First-principles data

According to DFT-r2SCAN, Na$_{2}$FeGaO$_{4}$ (sodium iron gallium oxide) (space group R$\bar{3}$m, rhombohedral) has a μ₀H_A (r²SCAN) of -1.8 T, a κ (magnetic hardness, r2SCAN) of 0.00, an upper limit of (BH)_max in r2SCAN of 0 kJ/m³ and a magnetisation μ_0M computed with the r²SCAN functional of 0.70 T.
At the DFT-r2SCAN level, the W-Mn-Ni compound WMn$_{4}$Ni (space group P4/mmm, tetragonal) shows a μ₀H_A (r²SCAN) of -59.1 T, a κ (magnetic hardness, r2SCAN) of 0.00, an upper limit of (BH)_max in r2SCAN of 0 kJ/m³ and a magnetisation μ_0M computed with the r²SCAN functional of 0.39 T.